According to r²SCAN+rVV10, the cubic ZnS (110)/BaSb₂O₆ (101̄2) interface, fit 3 has a work of interfacial separation of 0.876 J m⁻², a shortest film–substrate distance of 1.90 Å and an interface dipole of 0.804 eV.